{"formula": "FePt6Pd", "sg": "P4/mmm", "xc": "SCAN", "magnetic moment [μB per atom]": 0.6}
{"formula": "V2Co4PtGeSi4", "sg": "I4mm", "case": "pressure: 10 GPa", "xc": "r2SCAN meta-GGA", "magnetic moment [μB per atom]": 0.3}
{"formula": "Nb3CrN4", "sg": "R-3m", "xc": "r2SCAN meta-GGA", "remark": "doubtful", "magnetic moment [μB per atom]": 0.3}
{"formula": "SrPdFeF6", "sg": "P-31c", "xc": "PBE+U", "magnetic moment [μB per atom]": 0.4}
{"formula": "Mn4FeRu3Ni4Sn4", "sg": "P-43m", "xc": "AM05", "magnetic moment [μB per atom]": 1.1}
{"formula": "Ta2TiO6", "sg": "C2/m", "case": "C2/m-ordered, unlike-pair fraction 33%", "xc": "HSE06 hybrid DFT", "magnetic moment [μB per atom]": 0.1}
{"formula": "Co2NiGa", "sg": "P4/mmm", "case": "on the lattice of Pt2NiGa", "xc": "r²SCAN+SOC", "magnetic moment [μB per atom]": 1.0}
{"formula": "TiMnFe4", "sg": "F-43m", "case": "+1.12% shear strain between [001] and [110]", "xc": "DFT (PBEsol)", "magnetic moment [μB per atom]": 1.6}
{"formula": "ZrMnPt2", "sg": "I-4m2", "case": "magnetic configuration: parallel", "xc": "AM05", "magnetic moment [μB per atom]": 0.9}
{"formula": "NdBiSbO4I", "sg": "I4/mmm", "xc": "DFT (PBEsol)", "magnetic moment [μB per atom]": 0.4}
{"formula": "Ti2Cu3", "sg": "I4/mmm", "case": "+2.25% shear strain between [001] and [100]", "xc": "DFT (PBEsol)", "magnetic moment [μB per atom]": 0.2}
{"formula": "CaReF6", "sg": "R-3", "xc": "HSE06 hybrid DFT", "magnetic moment [μB per atom]": 0.4}
{"formula": "MnFeSe2", "sg": "P-4m2", "xc": "r²SCAN+rVV10", "magnetic moment [μB per atom]": 1.0}
{"formula": "Hf4Ru3Co", "sg": "Pmmm", "case": "(001) in-plane biaxial strain of -1%", "xc": "DFT-LDA", "magnetic moment [μB per atom]": 0.0}
{"formula": "Co3Fe5", "sg": "Pmm2", "xc": "r2SCAN meta-GGA", "magnetic moment [μB per atom]": 2.4}
{"formula": "Ca4Co3Ir3Pb2", "sg": "R-3m", "case": "+2% biaxial strain in the (0001) plane", "xc": "vdW-DF", "magnetic moment [μB per atom]": 0.3}
{"formula": "CaRuPb2O6", "sg": "R-3", "case": "R-3-ordered, unlike-pair fraction 57%", "xc": "r²SCAN+rVV10", "magnetic moment [μB per atom]": 0.2}
{"formula": "TaW6Co", "sg": "P4/mmm", "case": "keeping the TaW6Mo lattice", "xc": "HSE12s", "magnetic moment [μB per atom]": 0.3}
{"formula": "CmPd3", "sg": "Pm-3m", "case": "ε = +3% along [110], all other strain components zero", "xc": "HSE06 hybrid DFT", "magnetic moment [μB per atom]": 0.0}
{"formula": "Fe4Pd3Ni", "sg": "I4/mmm", "case": "+1.6% biaxial strain in the (001) plane", "xc": "DFT (PBEsol)", "magnetic moment [μB per atom]": 1.6}
{"formula": "FeCu3C6N6", "sg": "P-31m", "case": "(11-20) in-plane biaxial strain of -0.5%", "xc": "DFT (PBEsol)", "magnetic moment [μB per atom]": 0.1}
{"formula": "MnC4N6", "sg": "P42/mnm", "xc": "DFT-LDA", "remark": "not the ground state", "magnetic moment [μB per atom]": 0.5}
{"formula": "Mn2SeTe", "sg": "Pmmn", "case": "keeping the Cd2SeTe lattice", "xc": "HSE06 hybrid DFT", "magnetic moment [μB per atom]": 2.5}
{"formula": "MnIn2SnO6", "sg": "R3", "xc": "DFT (PBEsol)", "magnetic moment [μB per atom]": 0.5}